Simulation summary

TaCuAl (I4mm, #107) was studied in WC, where its DOS within ~0.2 eV of E_F equals 0.415 states/eV per atom and its ⟨v_F⟩ equals 5.084 10⁵ m/s.
ScGaAl2N4 (Pmm2) was studied in PET-OMat-S (machine-learned potential), where its bulk modulus equals 167 GPa.
MgHf₂Ir (Fm-3m, #225) was studied in hybrid DFT (HSE06), where its computed VBM–CBM gap equals 0.00 eV.
GaAsSiSe (P3m1, #156) was studied in r²SCAN+rVV10 (remark: doubtful), where its average electron effective mass equals 0.44 m_e.
Heusler GdPd₂In (+2% (001) biaxial strain) was studied in hybrid DFT (HSE06), where its DOS within ~0.2 eV of E_F equals 0.482 states/eV per atom, its DOS spin polarization near E_F equals -4.39 %, its largest local magnetic moment (spin contribution) equals 7.125 μ_B, its strain energy per atom equals 7.198 meV/atom and its mean biaxial stress (tension positive) equals 2.598 GPa.
SrSc2S2Se2 (Cccm) was studied in DFT (PBEsol), where its static k value equals 11.7.
Mg₃Zn₄O₇ (R3m, #160) was studied in rigid-ion Morse (force field), where its bulk modulus equals 138 GPa.
metacinnabar (HgS) (+1% (001) biaxial strain) was studied in optPBE-vdW, where its lowest zone-centre optic mode frequency (negative when imaginary) equals 143.8 cm⁻¹.
Within DFT (PBEsol), Ba2Ag2SeTeH2 (P4mm) (on the lattice of Ba2Ag2SeTeF2) is found to have a computed minimum direct band gap of 1.405 eV.
Ba₃MgO₄ (P6₃/mmc, #194) was studied in DFT (r2SCAN), where its average electron effective mass equals 0.30 m_e.
Within HISS, Ag₂CdVTe₄ (I-42m, #121) (-0.5% [001] uniaxial strain) (remark: doubtful: it relaxed to a cell whose proportions differ from the given one's by over 8%) is found to have a computed VBM–CBM gap of 0.00 eV.
Nb₅Hf (C2/m, #12) (-1.5% [100] uniaxial strain) was studied in DFT (r2SCAN), where its lowest zone-centre optic mode frequency (negative when imaginary) equals 89.06 cm⁻¹.